When neutral Ta_Mo in intermetallic TiTaMo2Co12 (P-6m2, #187) (supercell of 48 atoms) is calculated with optB86b-vdW, the density of states N(E) averaged over approximately EF ± 0.4 eV is 1.029 states/eV per atom.
We ran DFT-r2SCAN on the (101) surface plane of Ba2Cu3BiO6 (barium copper bismuth oxide) (P4/mmm, #123) (film 3.7 angstroms in thickness) and found that its workfunction is 3.88 eV.
When Ta_Mo (next to 3 S and 3 Se) in Mo2 S3 Se3 W1 (P3m1, #156) (sublattice concentration 1/8) is calculated with TM (remark: doubtful: it includes the strain energy of another functional's geometry), the substitutional energy is -0.36 eV.
We ran DFT-HSE06 on the (11-20) surface plane of ordered In0.2Ga0.8P0.4Sb0.6 (R3m, #160) (film 6.3 angstroms in thickness) (remark: doubtful: it includes the strain energy of another functional's geometry) and found that its E_surf is 0.57 J/m2.
When intermetallic Ru2Al3 (I4/mmm, #139) is calculated with vdW-DF2, the density of states N(E) averaged over approximately EF ± 0.4 eV is 0.320 states/eV per atom.
When the (11-20) surface plane of LaScP2 (lanthanum scandium phosphide) (R-3m, #166) (film 11.9 angstroms in thickness) is calculated with DFT-PBEsol, the workfunction is 3.65 eV.
We ran DFT (LDA) on I_Cl in double perovskite Cs2NaBiCl6 (sublattice concentration 1/18) and found that its substitutional energy is 0.91 eV.
When Hf substituting for Y (site 3 of 3) in Mg4Y5Ag (P4/mmm) (1 in 20) is calculated with PET-OMat-S (machine-learned potential), the substitutional energy is 1.10 eV.
We ran DFT-HSE06 on Hf_Nb in ordered CrTa0.5Nb0.5C2 (R-3m, #166) (sublattice concentration 1/4) and found that its density of states N(E) averaged over approximately EF ± 0.4 eV is 0.182 states/eV per atom, its electron spin polarization in an energy window around EF is 35.29 % and its maximum site-projected spin moment is 2.528 Bohr magnetons.
When ordered LiIn0.5Ga0.5S2 (I-4, #82) is calculated with HSEsol, the volume per atom is 20.8 Å³ per atom.
When BaHfAs2 (barium hafnium arsenide) (P63/mmc, #194) is calculated with DFT-PBEsol, the volume per atom is 25.3 Å³ per atom.
When intermetallic Y3Au2Ag3 (P-62m, #189) is calculated with TM (remark: doubtful: it includes the strain energy of another functional's geometry), the heat of formation is -0.45 eV atom⁻¹.
We ran r2SCAN+D3(BJ)-ATM on C1 F3 Sc3 (R-3, #148) and found that its density of states N(E) averaged over approximately EF ± 0.4 eV is 0.391 states/eV per atom.
We ran BEEF-vdW on intermetallic AuAg3In (R3m, #160) and found that its density of states N(E) averaged over approximately EF ± 0.4 eV is 0.315 states/eV per atom.
We ran DFT (LDA) on Y3PtZn3Si2 (P-62m) (remark: doubtful: it includes the strain energy of another functional's geometry) and found that its heat of formation is -0.80 eV atom⁻¹.
When neutral Ga_Co in intermetallic ZrCoGa2 (Cmcm, #63) (supercell of 32 atoms) is calculated with DFT-r2SCAN, the average outward relaxation of the first-neighbor shell around the defect is 0.115 angstrom and the maximum host-atom displacement Δr_max is 0.168 angstrom.
We ran DFT-r2SCAN on epsilon-Ti2N and found that its lattice parameter a is 4.935 angstrom and its c-axis lattice parameter is 3.023 angstrom. Experiment gives it a = 4.94, c = 3.03 Å (ε, tetragonal).
We ran HISS on intermetallic MnNi5Zn6 (Immm, #71) and found that its total magnetic moment per atom is 0.33 μ_B/atom.
We ran PET-MAD-S 1.6 (machine-learned potential) on Si substituting for Ga in Mg3Ru3Ga2B (P31m) (1 in 6) and found that its substitutional energy is -0.33 eV.
We ran DFT-HSE06 on a (001) film of Ti5Ru6As (about 13 Å thick (on the ordered crystal's own axes), with Mn for the outermost Ti) and found that its workfunction is 4.32 eV.
We ran DFT-HSE06 on the (010) surface of CdHg2S2Se (Cmc21) (10.9 Å film) and found that its calculated minimum vertical band gap is 1.486 eV.
When neutral C_i in intermetallic AuCu14Zn (Amm2, #38) (supercell size: 48 atoms, reference: pure elements) is calculated with PET-OMAD-S (machine-learned potential), the defect formation enthalpy ΔHf is 2.29 eV.
We ran DFT-r2SCAN on Mn_Co (site 2 of 2) in intermetallic Co2NiCuAl4 (Pmm2, #25) (sublattice concentration 1/8) and found that its density of states N(E) averaged over approximately EF ± 0.4 eV is 0.415 states/eV per atom.
We ran TASK on neutral V_O (site 1 of 3) in a sheet of As2 O3 (supercell of 20 atoms) and found that its conduction band minimum below the vacuum level is 1.62 eV.
We ran DFT-PBEsol on ordered In0.5Ga0.5P0.875As0.125 (Cm, #8) and found that its heat of formation is -0.27 eV atom⁻¹.
We ran r2SCAN+D3(BJ) on a sheet of Sn2PtS6 (C2/m) (2 layers) and found that its calculated band gap is 1.72 eV.
We ran TM on Pt3 S5 Te1 (Cm, #8) (remark: doubtful: it includes the strain energy of another functional's geometry) and found that its heat of formation is -0.37 eV atom⁻¹.
When intermetallic Mg4Zr4Pd7Pt (Cm, #8) is calculated with DFT-PBEsol, the heat of formation is -0.69 eV atom⁻¹.
When neutral V_Ga (4-fold site) in ordered CaIr2Ga1.5Al0.5 (P-4m2, #115) (supercell of 30 atoms) is calculated with vdW-DF3-opt1, the density of states N(E) averaged over approximately EF ± 0.4 eV is 0.478 states/eV per atom.
We ran DFT-PBEsol on the (010) surface of Y2Zr2O7 (C2/m) (4.7 Å film) and found that its E_surf is 1.28 J/m2.
We ran PET-OMat-S (machine-learned potential) on Zn substituting for Tl (site 1 of 2) in KNaTl2O2 (Cm) (1 in 12) and found that its substitutional energy is -0.02 eV.
We ran r2SCAN+D3(BJ) on the (010) surface plane of Cl2 Si1 Sr3 (Immm, #71) (film 13.2 angstroms in thickness) and found that its ionization potential (IP) is 1.73 eV.